Simulation summary

- Zr2Cd [I4/mmm]: BLYP E_form -0.11 eV per atom